- InP (indium phosphide) [F4̄3m], Ni_In substitutional defect in the In core of a 60° full dislocation, Burgers vector 1/2⟨110⟩, line along ⟨110⟩, glide plane (111), core structure: glide set, with a 5/7 ring and a single period, one defect per 16.7 Å of line: HSE06 on r2SCAN geometries (remark: not checked against measurements) lowest-formation-energy charge state in the dislocation core, E_F at midgap 0.00 e, most stable charge state in the bulk with the Fermi level at mid-gap -1 e, charge transition level ε(0/-1) at the dislocation core, relative to the bulk VBM 0.80 eV, charge transition level ε(-1/-2) at the dislocation core, relative to the bulk VBM 1.17 eV, ε(0/-1) − E_VBM in the bulk 0.23 eV
- interstitial Au in a-SiCN:H with 39 at.% H, E_F = E_g/2 above the VBM: r²SCAN (remark: not checked against measurements; the glass is a bond-switching model; no lower charge was tried) lowest-energy charge state -1 e